According to DFT (r2SCAN), Ag$_{Mo}$ in tantalum tungsten molybdenum phosphide TaWMoP$_3$ (#187) (1 out of 6) has a unit-cell parameter a of 3.273 angstrom, a c of 19.48 angstrom, an average bond length at the dopant site (6 nearest neighbors) of 2.557 angstrom and a relative variation of the volume per atom of 1.354 %.

According to r²SCAN+D3(BJ), Pb substituting for Bi in BiSbTe3 (R3m) (14.3% Pb) has a unit-cell parameter a of 4.331 angstrom, a c of 31.24 angstrom, an average bond length at the dopant site (6 nearest neighbors) of 3.211 angstrom and a relative variation of the volume per atom of 0.006 %.

At the DFT (r2SCAN) level, Li$_{Ru}$ in WC-type ruthenium monoboride (1 out of 18) shows a unit-cell parameter a of 2.851 angstrom, a c of 2.848 angstrom, an average bond length at the dopant site (6 nearest neighbors) of 2.188 angstrom and a relative variation of the volume per atom of -0.281 %.

At the hybrid DFT (HSE06) level, Co$_{In}$ in IGZO (#160) (1 out of 4) shows a unit-cell parameter a of 3.261 angstrom, a c of 25.63 angstrom, an average bond length at the dopant site (6 nearest neighbors) of 1.982 angstrom and a relative variation of the volume per atom of -3.571 %.